Calculated properties

Formula  Space group  Case  Method  Result
C20H18O8  P-1, no. 2  -  DFT-HSE06  calculated minimum direct band gap 1.36 eV; calculated E_g (with SOC) 1.30 eV
Co4Nb2O9  P-3c1, no. 165  -  r2SCAN+U  net magnetization 0.00 μ_B/atom
NbV5Mo2  I4/mmm, no. 139  -  DFT-r2SCAN  imaginary dielectric function ε_2 (interband only) at 0.5 eV 84; imaginary dielectric function ε_2 (interband only) at 0.75 eV 43; imaginary dielectric function ε_2 (interband only) at 1 eV 30; imaginary dielectric function ε_2 (interband only) at 1.25 eV 26; imaginary dielectric function ε_2 (interband only) at 1.5 eV 25; imaginary dielectric function ε_2 (interband only) at 2 eV 26
Li4Ga3Si3O12Cl sodalite  -  -  DFT-r2SCAN  O quadrupolar coupling magnitude 4.16 MHz; highest ν_NQR(O) 1.12 MHz; EFG V_zz (Cl) 0.00 ×10²¹ V/m²
GdYO2  P63/mmc, no. 194  -  DFT-r2SCAN  incompressibility 109 GPa
Ti4CoGa  P4/mcc  -  DFT-r2SCAN  magnetization 0.11 T; spin polarization at the Fermi level 0.0 %
CaAg2Sn  Fm-3m, no. 225  119Sn Mössbauer effect  DFT-r2SCAN  δ_IS (Sn, rel. to CaSnO3 or SnO2) 1.82 mm/s; Sn Mössbauer ΔE_Q 0.00 mm/s
La4ScMg5  P4/mmm, no. 123  -  DFT-r2SCAN  worst-axis ρ_0λ 89.9 ×10⁻¹⁶ Ω m²
ScCu8Au3  P3m1, no. 156  -  DFT-r2SCAN  ε′(633 nm) -7.3; absorptive part ε_2 of the complex permittivity for 633 nm light 16
Ba2ScF8  C2/m, no. 12  -  DFT-r2SCAN  magnetization 0.070 T
Ca4Pd7Au6  Im-3m  -  DFT-r2SCAN  imaginary dielectric function ε_2 (interband only) at 0.5 eV 79; imaginary dielectric function ε_2 (interband only) at 0.75 eV 34; imaginary dielectric function ε_2 (interband only) at 1 eV 22; imaginary dielectric function ε_2 (interband only) at 1.25 eV 16; imaginary dielectric function ε_2 (interband only) at 1.5 eV 15; imaginary dielectric function ε_2 (interband only) at 2 eV 12
La3AsO3  C2/m  -  DFT-r2SCAN  incompressibility 88 GPa